H-terminated Si(100)-(2×1) (one H per dimer atom), band of the antisymmetric Si-Cl stretch of Cl bonded to Si (2 modes per cell) at the reacting site after the step Si-H* + SiCl4 → Si-SiCl3* + HCl, cell area 1.2 nm²; rev-vdW-DF2 (remark: the product may have lower forms); ⟨d⟩ of the stretching bonds 2.066 Å
low-cristobalite SiO2(101) (single-silanol coverage: 4.9 nm⁻²), band of the Si-H stretch of SiH3 bonded to O (the lower in wavenumber of 2 such; one mode per cell) at the reacting site before the step O-SiH3* + H2O → O-SiH2(OH)* + H2 (earlier: SiH3(NiPr2) binds at O-H and loses NiPr2 as HNiPr2), cell area 1.6 nm²; r²SCAN+rVV10; ⟨d⟩ of the stretching bonds 1.486 Å; k∥ (Cartesian, interatomic, along the bond) 16.2 eV/Å²